{"compound": "ordered Zn₀.₅Cd₀.₅TiO₃", "space_group": "R3, No. 146", "system": "2/2 SL", "method": "BEEF-vdW", "theoretical band gap [eV]": 2.86}